CaCrBr5Cl in P1, No. 1 was studied in r²SCAN+rVV10, where its lowest Γ-point phonon frequency excluding acoustic modes (imaginary reported as negative) equals 43.48 1/cm.

VWSi2C4 in P3m1, No. 156 was studied in SCAN, where its density of electronic states g(E) within roughly 0.2 eV on either side of the Fermi level equals 0.298 states/eV per atom.